Formula & Symmetry & Theory & Result \\
\hline
trigonal Ac₄TeSeS₄ & #164 & r²SCAN+rVV10 & density 6.49 g/cm³; formation energy ΔE_cp relative to the most competing phases 12 meV per atom; atomization energy per atom 5.72 eV/atom \\
monoclinic Lu₂Y₂C₃ & #5 & r²SCAN+rVV10 & density 8.17 g/cm³; formation energy ΔE_cp relative to the most competing phases 31 meV per atom; atomization energy per atom 6.32 eV/atom \\
MgTh2O4Se & P4/mmm & DFT-r2SCAN & density 7.80 g/cm³; formation energy ΔE_cp relative to the most competing phases 295 meV per atom; atomization energy per atom 6.67 eV/atom \\
trigonal LiMgHf₂HgB₇ & #164 & DFT-r2SCAN & density 8.29 g/cm³; atomization energy per atom 5.61 eV/atom; density of states at the Fermi level 0.106 per eV per atom \\
rhombohedral Ga₂GeSiSe₂ & #160 & r²SCAN+rVV10 & density 4.68 g/cm³; formation energy ΔE_cp relative to the most competing phases 5 meV per atom; atomization energy per atom 3.84 eV/atom \\
orthorhombic GeNb₂Mo₂S₈ & #64 & DFT-r2SCAN & density 4.63 g/cm³; formation energy ΔE_cp relative to the most competing phases 21 meV per atom; atomization energy per atom 4.98 eV/atom \\
hexagonal InAl₂Sb₃ & #186 & r²SCAN+rVV10 & density 4.78 g/cm³; formation energy ΔE_cp relative to the most competing phases 17 meV per atom; atomization energy per atom 3.30 eV/atom \\
HfTe4 & P21/m & r²SCAN+rVV10 & density 6.90 g/cm³; atomization energy per atom 3.91 eV/atom \\
Ti6N7 & P-3m1 & DFT-r2SCAN & density 5.18 g/cm³; atomization energy per atom 6.45 eV/atom; density of states at the Fermi level 0.379 per eV per atom \\
monoclinic Nb₃MoN₅ & #8 & DFT-r2SCAN & density 7.39 g/cm³; formation energy ΔE_cp relative to the most competing phases 68 meV per atom; atomization energy per atom 6.45 eV/atom; density of states at the Fermi level 0.25 per eV per atom \\
Ti2TaMo3Ru & Pnma & DFT-r2SCAN & density 10.11 g/cm³; formation energy ΔE_cp relative to the most competing phases 47 meV per atom; atomization energy per atom 6.12 eV/atom; density of states at the Fermi level 0.65 per eV per atom \\
monoclinic WMo₂GaSi₅ & #5 & DFT-r2SCAN & density 7.94 g/cm³; atomization energy per atom 5.39 eV/atom; density of states at the Fermi level 0.264 per eV per atom \\